{"compound": "first intermediate in the aqueous cleavage of the Si-O bond of Si(OCH2CH3)3-OCH2CH3 by water", "system": "3 further explicit waters, in pure water, associative path; at this point: adduct", "method": "ωB97M-V/SMD//B3LYP-D4", "Wiberg bond order between the central Si and the leaving O": 0.26, "IAO partial charge of the central Si [e]": 1.85, "net atomic charge of the leaving O from IAO population analysis [e]": -0.57}
{"compound": "elemental rhodium", "space_group": "Fm-3m, No. 225", "system": "cleavage along the (100) plane", "method": "r2SCAN", "remark": "this method missed its lab check; leaves out plastic flow and lattice trapping", "Griffith fracture toughness K_Ic (min. over crack front orientations) [MPa m^0.5]": 1.50, "maximum Griffith mode-I fracture toughness over crack-front directions [MPa m^0.5]": 1.52}
{"compound": "hydroxylated α-quartz SiO2(0001) with 9.7 geminal silanols per nm²", "system": "etch step (*O)2Si(OH)2 + HCl(g) → (*O)2SiCl(OH) + H2O(g) (HCl replacing OH), 1.44 nm² supercell", "method": "rev-vdW-DF2//r2SCAN+rVV10", "remark": "r2SCAN+rVV10 missed its lab check on barriers; the saddle may be that of another motion", "energy barrier from the adsorbed state [eV]": 1.08, "transition-state energy relative to the separated reactants [eV]": 0.78, "reverse activation energy from the adsorbed products [eV]": 0.82}
{"compound": "SiOCN glass (H atomic fraction 11%, model stoichiometry Si40O40N18C10H14)", "system": "reaction Si-C + H2 → Si-H + H-C of one molecule with one Si-C bond, at one 1.93 Å bond picked as typical, with the attacked Si bonded to 1 O, 1 N and 2 C, and the leaving C to 4 Si at angles of 102°, 107° and 113° to the bond", "method": "r2SCAN on r2SCAN+rVV10 geometries", "remark": "barely checked against measurements; the glass is a bond-switching model; other bonds change too; probably about 0.2 eV too low, to judge by coupled cluster on molecules", "energy of the transition state with respect to the separated reactants (free molecule and glass) [eV]": 2.86, "reaction barrier measured from the molecule's most stable state beside the bond [eV]": 0.96}